Task: estimate the optB86b-vdW result for CsPdBr$_{3}$ (Pm$\bar{3}$m).
Answer: heat of formation -0.99 eV per atom

Task: estimate the PBE result for Sn(TeO3)2 (P-3).
Answer: heat of formation -1.10 eV per atom